Simulation summary

| crystal | space group | system | method | result |
|---|---|---|---|---|
| WMoN2 | P3m1 | -0.8% biaxial strain in the (0001) plane | PET-OMat-S (machine-learned potential) | volume 10.1 Å3/atom |
| V3Fe3Sn2 | P-6m2 | +4.5% uniaxial strain along [0001] | PBE | magnetization M 0.78 μ_B/atom |
| ordered Zr<sub>0.75</sub>Hf<sub>0.25</sub>O<sub>2</sub> | P-4m2 | - | SevenNet-l3i5 (machine-learned potential) | volume 11.6 Å3/atom |
| ordered HgSe<sub>0.4</sub>Te<sub>0.6</sub> | R3m | (001) in-plane biaxial strain of +2% | PBE | volume 35.2 Å3/atom |